When tetragonal strontium bromide iodide (SrIBr) (P4/nmm) (at a pressure of 0.5 GPa) is calculated with PBE, the change in volume is -1.937 %.
We ran r²SCAN+rVV10 on orthorhombic FeSe (Cmme) (+1.5% biaxial strain in the (001) plane, other dimensions held) and found that its magnetic moment is 0.00 μB/atom.
When hcp Ni (P63/mmc) is calculated with LDA, the density of states within about 0.2 eV of the Fermi level is 1.970 states/eV per atom, the spin polarisation near the Fermi level is -82.20 % and the largest spin moment on one atom is 0.642 μB. In the lab, Ni (fcc, Fm-3m) shows an ordered moment of 0.6 μB (for Ni, 0 K, neutron diffraction).
When monoclinic arsenic triselenide (As$_2$Se$_3$) (C2/m) is calculated with rVV10, the calculated band gap is 0.45 eV. When As2Se3 (amorphous) is measured, the optical gap is 1.8 eV (bulk glass).
When tetragonal YInF$_6$ (P4/mmm) ((110) in-plane biaxial strain of -0.75%) is calculated with PET-MAD-S 1.6 (machine-learned potential), the energy relative to the unstrained cell is 0.916 meV/atom and the mean in-plane stress, positive in tension is -1.038 GPa.
We ran PBE on orthorhombic Ru$_2$IrCuAl$_4$ (Pmmm) ((100) in-plane biaxial strain of +1.5%) and found that its density of states within about 0.2 eV of the Fermi level is 0.279 states/eV per atom, its energy relative to the unstrained cell is 5.528 meV/atom and its mean in-plane stress, positive in tension is 4.637 GPa.
When L12 Pt3Ga (Pm-3m) is calculated with SevenNet-l3i5 (machine-learned potential), the bulk modulus is 217 GPa.
When delafossite AgRhO2 (R-3m) is calculated with SevenNet-l3i5 (machine-learned potential), the volume is 13.4 Å³/atom.
When TaSnSe4 (P2/m) (on the lattice of TaPtSe4) is calculated with PBE, the density of states within about 0.2 eV of the Fermi level is 0.392 states/eV per atom.
We ran MACE-MPA-0 (machine-learned potential) on tetragonal SrCaRu$_2$O$_6$ (I$\bar{4}$2m) ((001) in-plane biaxial strain of -1.2%) and found that its volume is 12.1 Å³/atom.
When trigonal NbReS$_2$Se$_2$ (P3m1) is calculated with PBE (remark: doubtful: it includes the strain energy of another functional's geometry), the formation energy is -0.56 eV/atom.
We ran rev-vdW-DF2 on HfSSe (R3m) and found that its shear modulus (Hill average) is 19.74 GPa, its Young's modulus (Hill average) is 50.60 GPa, its elastic constant C11 is 136.6 GPa, its elastic constant C12 is 49.53 GPa and its elastic constant C13 is 8.12 GPa.
When trigonal AgNi$_2$Al (P3m1) ((10$\bar{1}$0) in-plane biaxial strain of -2.4%) is calculated with PBE, the magnetic moment is 0.09 μB/atom.
When rhombohedral InAlBi$_2$ (R3m) is calculated with revTPSS, the volume is 35.4 Å³/atom.
We ran PET-MAD-S 1.6 (machine-learned potential) on monoclinic PtPd$_3$SiGe$_3$ (Pm) ((001) in-plane biaxial strain of -1%) and found that its energy relative to the unstrained cell is 1.936 meV/atom and its mean in-plane stress, positive in tension is -1.961 GPa.
We ran MACE-MPA-0 (machine-learned potential) on tetragonal Si$_3$Sn (P$\bar{4}$m2) ((001) in-plane biaxial strain of -0.8%) and found that its lowest optical phonon at the zone centre (negative if imaginary) is 108.5 cm⁻¹.
When hexagonal silica (SiO$_2$) (P6$_4$22) ((0001)-plane biaxial strain: +1.6%, cell clamped out of plane) is calculated with GLLB-SC, the calculated band gap is 9.48 eV. Measurements on unstrained SiO2 (quartz, P3121) find a band gap of 9.0 eV (approximate).
We ran MACE-MPA-0 (machine-learned potential) on rhombohedral TaW$_2$N$_3$ (R32) ((0001) in-plane biaxial strain of +2%) and found that its energy relative to the unstrained cell is 19.16 meV/atom and its mean in-plane stress, positive in tension is 13.67 GPa.
We ran PBE on tetragonal CdCuO$_2$ (P4/mmm) (remark: without LO-TO splitting) and found that its highest zone-center phonon is 571 cm-1.
When trigonal MgGe$_2$Br$_6$ (P$\bar{3}$m1) is calculated with MACE-MPA-0 (machine-learned potential) (remark: doubtful: it includes the strain energy of another functional's geometry), the formation energy is -1.02 eV/atom.
We ran PET-OMat-S+D3(BJ) (machine-learned potential) on rhombohedral Hf$_3$Si$_3$N$_8$ (R3) and found that its elastic constant C44 is 83.33 GPa, its Poisson's ratio (Hill average) is 0.275, its longitudinal speed of sound in a polycrystal is 5.890 km/s, its transverse speed of sound in a polycrystal is 3.282 km/s and its elastic Debye temperature is 481.1 K.
We ran PBEsol on InAl3N4 (Cm) (-1.5% uniaxial strain along [010]) and found that its electron effective mass is 0.24 m_e.
We ran PET-MAD-S 1.6 (machine-learned potential) on orthorhombic TaNb$_2$P$_3$ (Immm) and found that its lowest optical phonon at the zone centre (negative if imaginary) is -125.9 cm⁻¹.
When a nanosheet of triniobium octachloride (Nb$_3$Cl$_8$) (using the Nb$_3$Br$_8$ cell parameters) is calculated with LDA, the calculated band gap is 0.00 eV.